Calculations on the etch step (*C)3Si• + C2F6(g) → (*C)3SiF + CF3(CF2)(g) (the dangling bond taking F from C2F6) on H/4H-SiC(0001) at a coverage of one H on every surface Si site (in-plane cell area of 0.98 nm²) with HSE06-D3(BJ)//r²SCAN+rVV10 (remark: this method missed its lab check on barriers; on the hexagonally stacked one of this polytype's two terraces; semilocal DFT tends to lower or remove radicals' barriers) yield an activation barrier (from the adsorbed state) of 1.14 eV, a transition-state energy (relative to the separated reactants) of 0.94 eV, a reverse barrier (from the adsorbed products) of 2.41 eV and an overall barrier (largest rise from any state to a later one, desorption included) of 1.14 eV.
Calculations on gaseous IrHCl2 (name: dichlorohydridoiridium) with binary-encounter-Bethe (BEB) theory on G0W0 levels//ωB97X-D3(BJ) (remark: not checked against measurements) yield a peak total electron-impact ionization cross section of 13.5 Å² and an electron energy at the peak of the ionization cross section of 70 eV.